Computed values

When an In atom occupying a Ge lattice site (In_Ge) in GeSiC₂ (P4̄m2, No. 115) (sublattice concentration 1/8) is calculated with DFT-HSE06 (remark: doubtful), the net spin magnetisation per cell is 0.000 Bohr magnetons and the largest local spin magnetic moment μ_spin is 0.000 Bohr magnetons.

We ran optB88-vdW on the neutral Co vacancy (V_Co) in TiCoF₆ (Fm3̄m, No. 225) (32-atom supercell) (remark: not the ground state) and found that its density of states N(E) averaged over approximately E_F ± 0.4 eV is 0.346 states/eV per atom, its spin polarization around the Fermi energy is -99.61 %, its net spin magnetisation per cell is 11 Bohr magnetons and its largest local spin magnetic moment μ_spin is 2.985 Bohr magnetons.

When TiGeSi(100) surface (Fdd2, No. 43) (3.7-Å-thick slab) is calculated with DFT-PBE, the vacuum work function is 3.97 eV.

We ran DFT-PBE on Sn₃Ge (I4̄2d, No. 122) and found that its volume is 26.6 Å3/atom.

When Ta₃CN₂(010) surface (Amm2, No. 38) (18.3-Å-thick slab) is calculated with DFT-PBEsol, the vacuum work function is 4.47 eV.

We ran rev-vdW-DF2 on a neutral Re-on-Sn antisite (site 1 of 2) in MoReSn2S8 (Pmm2) (24-atom cell) and found that its mean outward relaxation of the nearest neighbours around the defect is -0.206 Å and its maximum host-atom displacement is 0.352 Å.

When Hf4TiSnSiGeO16 (Pmmm) is calculated with DFT-PBE, the D_calc is 7.397 g/cc, the avg. NN distance r_NN is 1.948 Å, the unit cell dimension a is 6.226 Å, the b is 6.651 Å, the lattice parameter c is 6.707 Å and the average nearest-neighbor distance around Sn (CN = 6) is 2.065 Å.

We ran PET-OMAD-S+D3(BJ) (machine-learned potential) on a Zn atom occupying a Sb lattice site (Zn_Sb) in BiSbSeTe₂ (R3m, No. 160) (sublattice concentration 1/7) and found that its ΔE_sub is 0.05 eV.